How well do first-principles methods describe B1 TiC?

Lattice constant a
- calculated, revPBE: 4.352 Å
- calculated, vdW-DF2: 4.406 Å
- calculated, HSEsol: 4.279 Å
- calculated, MS2: 4.321 Å
- calculated, PBEsol: 4.293 Å
- calculated, rVV10: 4.356 Å
- calculated, r2SCAN+D4: 4.318 Å
- calculated, PBE0: 4.304 Å
- calculated, LDA: 4.265 Å
- calculated, HSE06: 4.303 Å
- calculated, r²SCAN: 4.333 Å
- calculated, r2SCAN0: 4.305 Å
- calculated, PBE: 4.334 Å
- calculated, r2SCAN+D3: 4.309 Å
- lab: 4.328 Å (face-centred cubic)
- lab: 4.33 Å (fcc)
- lab: 4.329 Å (fcc)

C11
- calculated, PBE: 515 GPa
- calculated, LDA: 593.7 GPa
- calculated, r²SCAN: 531 GPa
- calculated, PBEsol: 556.3 GPa
- calculated, PBE0: 561 GPa
- calculated, HSE06: 556 GPa
- calculated, WC: 553.3 GPa
- calculated, optB86b-vdW: 542 GPa
- calculated, revTPSS: 552 GPa
- calculated, vdW-DF3-opt2: 546 GPa
- calculated, RPBE: 482 GPa
- calculated, rVV10: 495 GPa
- calculated, HSE06+D3: 623 GPa
- calculated, optB88-vdW: 518.3 GPa
- lab: 513 GPa (single crystal, 298 K)
- lab: 500 GPa (NaCl structure)
- lab: 524.5 GPa (single crystal, 298 K)

Cohesive energy
- calculated, r²SCAN: 7.13 eV/atom
- calculated, the RPA on formation and cohesion (on PBE's orbitals): 6.63 eV/atom
- calculated, the RPA on formation and cohesion (on r2SCAN's orbitals): 6.75 eV/atom
- calculated, RPA, on the r2SCAN structure: 6.75 eV/atom
- calculated, r2SCAN+rVV10: 7.33 eV/atom
- calculated, PBE: 7.4 eV/atom
- lab: 7.33 eV per atom (NaCl type)
- lab: 1370 kJ/mol, or 7.1 eV per atom (B1)
- lab: 7.15 eV per atom (NaCl type)
- lab: 7.07 eV per atom (sum of elemental cohesive energies and formation heat)